DFT results

With r2SCAN, we obtain for the Ba-Ag-In compound BaAg2In10 (Fmmm) an elastic constant C44 of 12.3 GPa, an elastic constant C55 of 5.7 GPa and an elastic constant C66 of 18.7 GPa.